DFT results

r²SCAN+rVV10 run on RuVO5 in P-1 finished: volume = 10.3 Å³/atom
DFT (r2SCAN) run on NaTi2Se3 in P63/mmc, (10-12) surface plane finished: work function = 4.15 eV
DFT (r2SCAN) run on Cr2Mn4GeSiC2 in Amm2 finished: largest atomic moment = 3.01 μB, magnetisation = 0.39 T, size of the spin polarisation at Fermi level = 14 %, lead of parallel spins over the best other order = -9 meV per magnetic atom
DFT (r2SCAN) run on TiWB2 in Pmc21 finished: shear modulus = 238 GPa, Young's modulus = 561 GPa
the RPA on formation and cohesion (on r²SCAN's orbitals) run on spinel zinc aluminum selenide finished: formation energy by the RPA = -1.04 eV per atom, cohesive energy by the RPA = 3.47 eV per atom
DFT (r2SCAN) run on Fe8Sn in R-3 finished: largest atomic moment = 2.80 μB, magnetisation = 2.14 T, size of the spin polarisation at Fermi level = 33 %, lead of parallel spins over the best other order = 250 meV per magnetic atom
DFT (r2SCAN) run on Ca2Nd2Cu3O8 in I4/mmm finished: shear modulus = 74 GPa, Young's modulus = 190 GPa
r²SCAN+rVV10 run on NiAlAsSe in Pmmn finished: net magnetic moment = 0.00 μB/atom
r²SCAN+rVV10 run on ScAlNb2Te6 in P1 (remark: the magnetic order is undecided) finished: largest atomic moment = 0.07 μB, magnetisation = 0.00 T, size of the spin polarisation at Fermi level = 6 %, lead of parallel spins over the best other order = 0.0 meV per magnetic atom
PBEsol+DMFT at 600 K with J = 0.1 eV, paramagnetic run on cubic perovskite BaMoO3 in Pm-3m, j: 0.1, double counting: following, bands: pbesol, kelvin: 600 finished: paramagnet's gap by DMFT = 0.0 eV, mass enhancement by DMFT = 1.31, electronic heat capacity coefficient γ by DMFT, per formula unit = 7.1 mJ/(mol K²), paramagnet's largest lasting local moment along one axis by DMFT = 0.24 μB, largest instantaneous local moment along one axis by DMFT = 1.57 μB
DFT (r2SCAN) run on PtGeO3 in C2/c finished: density = 9.92 g/cm³, energy above competing phases = 60 meV/atom, cohesive energy = 4.85 eV/atom, states at Fermi level = 0.10 per eV per atom
r²SCAN+rVV10 run on WS4 in C2 finished: volume = 24.0 Å³/atom
DFT (r2SCAN) run on Yb2MoN4 in Pnma finished: density = 8.95 g/cm³, energy above competing phases = 14 meV/atom, cohesive energy = 5.23 eV/atom
DFT (r2SCAN) run on TiTa2Fe4IrSn3 in I-4m2 finished: largest atomic moment = 2.04 μB, magnetisation = 0.00 T, size of the spin polarisation at Fermi level = 0.00 %
r²SCAN+rVV10 run on ZnBe2Se3 in C2 finished: density = 4.74 g/cm³, energy above competing phases = 13 meV/atom, cohesive energy = 3.82 eV/atom
r²SCAN+U run on MoO(PO4) in P4/n (remark: the magnetic order is undecided) finished: net magnetic moment = 0.14 μB/atom
DFT (r2SCAN) run on Ba3La2Sb4 in P-1 finished: volume = 38.2 Å³/atom
r²SCAN+rVV10 run on GdFeO3-type barium zirconium sulfide finished: calculated band gap = 1.33 eV; vs experimental value: band gap = 1.73 eV (perovskite, direct, UV-Vis and photoluminescence)
DFT (r2SCAN) run on Ba3LaGaIr2O12 in R3m finished: density = 8.03 g/cm³, energy above competing phases = 59 meV/atom, cohesive energy = 5.35 eV/atom
DFT (r2SCAN) run on CoGe7 in Pmn21 finished: formation energy = 0.02 eV/atom
r²SCAN+rVV10 run on BiIr2O7 in Pmm2 (remark: the magnetic order is undecided) finished: net magnetic moment = 0.10 μB/atom
r²SCAN+rVV10 run on CuMgCdInSe4 in I-4 finished: volume = 25.7 Å³/atom
r²SCAN+rVV10 run on MgScVS4 in P4122 (remark: the magnetic order is undecided) finished: largest atomic moment = 1.72 μB, magnetisation = 0.16 T, lead of parallel spins over the best other order = 0.6 meV per magnetic atom
DFT (r2SCAN) run on CaNb2S6 in P1 finished: largest atomic moment = 0.29 μB, magnetisation = 0.00 T, size of the spin polarisation at Fermi level = 0.00 %, lead of parallel spins over the best other order = -9 meV per magnetic atom